AlZnMn₆C₂ in P4/mmm, tetragonal by DFT (PBE) (remark: doubtful: it includes the strain energy of another functional's geometry) -> E_f -0.11 eV per atom
Al₂YLaO₆ in Pm, monoclinic by SevenNet-l3i5 (machine-learned potential) -> E_f -3.05 eV per atom
InAuNCl in R3m, rhombohedral by DFT-LDA (remark: doubtful: it includes the strain energy of another functional's geometry) -> E_f 0.17 eV per atom
Sc₂AlN₃ in P-3m1, trigonal by DFT (PBE) -> E_f -1.62 eV per atom
MoB₂ in P6₃/mmc, hexagonal by PW91 -> E_f -0.43 eV per atom [expt.: MoB2 (phase not stated): formation enthalpy -23 kcal/mol (298 K)]
InKAg₂F₆ in Fm-3m, cubic by PET-MAD-S 1.6 (machine-learned potential) -> E_f -2.01 eV per atom
defect chalcopyrite CdGa2S4 in I-4 by SCAN -> E_f -0.82 eV per atom
ordered KTa₀.₅Nb₀.₅O₃ in R3m, rhombohedral by DFT (PBEsol) (remark: doubtful: it includes the strain energy of another functional's geometry) -> E_f -2.78 eV per atom
SbVSe₄ in P-6m2, hexagonal by PET-OMat-S (machine-learned potential) (remark: doubtful: it includes the strain energy of another functional's geometry) -> E_f -0.24 eV per atom
ordered SnS₁.₅Se₀.₅ in P3m1, trigonal by optB88-vdW (remark: doubtful: it includes the strain energy of another functional's geometry) -> E_f -0.47 eV per atom
NbSi₃C₄ in P3m1, trigonal by WC (remark: doubtful: it includes the strain energy of another functional's geometry) -> E_f -0.02 eV per atom
AgNbO3 in Pm-3m by DFT (PBEsol) -> E_f -1.89 eV per atom